DFT results

When Ga$_{\mathrm{Al}}$ in Ba$_2$CaPt$_7$Al$_2$ (C2/m, #12) (sublattice concentration 1/6) is calculated with r2SCAN+SOC, the density of states within about 0.4 eV of the Fermi level is 0.376 states/eV per atom.
We ran r2SCAN on Zn$_{\mathrm{Pt}}$ in Pt$_2$Si (I4/mmm, #139) (Zn doping level: 6.25%) and found that its density of states within about 0.4 eV of the Fermi level is 0.301 states/eV per atom.
When a vanadium atom occupying a zirconium lattice site in cubic ZrAl$_3$ (sublattice concentration 1/8) is calculated with r2SCAN+SOC, the density of states within about 0.4 eV of the Fermi level is 0.452 states/eV per atom.
When P substituting for S in 2H-NbS2 (P63/mmc) (25% P) is calculated with r2SCAN+rVV10, the density of states within about 0.4 eV of the Fermi level is 0.492 states/eV per atom.
When Ta$_{\mathrm{Nb}}$ in Nb$_2$VAu (P4/mmm, #123) (Ta doping level: 25%) is calculated with MS-PBEl, the density of states within about 0.4 eV of the Fermi level is 0.929 states/eV per atom.
We ran r2SCAN on Mo$_3$WPt$_8$ (Immm, #71) and found that its density of states within about 0.4 eV of the Fermi level is 0.762 states/eV per atom and its energy of mixing from MoPt2 and WPt2 in the P6/mmm structure is -0.733 meV/atom.
We ran optB88-vdW on Pd$_3$NiSi$_2$Ge$_2$ (Pm, #6) and found that its density of states within about 0.4 eV of the Fermi level is 0.304 states/eV per atom.
We ran r2SCAN+SOC on a neutral Nb vacancy in KBa3Nb4O12 (P4/mmm) (40-atom cell) and found that its density of states within about 0.4 eV of the Fermi level is 0.104 states/eV per atom.